DFT results

| Formula | Space group | Theory | Result |
|---|---|---|---|
| RhPS4 | C2/m | r2SCAN+D4 | frequency of the softest optical mode at the Brillouin-zone center 105 1/cm; maximum phonon frequency ω_max at Γ (with NAC) 615 1/cm |
| TlPbLaCl6 | P-6 | r2SCAN+rVV10 | frequency of the softest optical mode at the Brillouin-zone center 14 1/cm; maximum phonon frequency ω_max at Γ (with NAC) 253 1/cm; mean infrared-active phonon frequency 18 1/cm |